Formula, Symmetry, Functional, r2SCAN-calculated hydrogen adsorption energy ΔE_H [eV], ΔE_OH* (r2SCAN) [eV], r2SCAN adsorption energy of H relative to that of OH [eV]
Mo2Si, No. 140, r2SCAN, -0.68, -1.163, 0.48